Calculated properties

compound	symmetry	functional	hole conductivity effective mass (directional harmonic mean) [m_0]
monoclinic AlB3P3As	Pm	rSCAN	0.356
tetragonal gallium arsenate	I41/amd	LDA	1.942